Crystal, System, Method, Remark, "Integrated IR absorption intensity per cell, polarised along the surface normal [km/mol]"
Q³ α-cristobalite SiO2(101) surface (4.9 SiOH nm⁻²), "band of the Si-O stretch of OH bonded to Si (the higher in wavenumber of 2 such; one mode per cell) at the reacting site before the step Al-O-H* + Hf(NMe2)4 → Al-O-Hf(NMe2)3* + HNMe2 (earlier: AlMe3 monomer binds at O-H and loses Me as CH4, then H2O replaces the grafted group's Me with OH, releasing CH4 (twice)), 1.6 nm² cell", rev-vdW-DF2, not checked against measurements, 79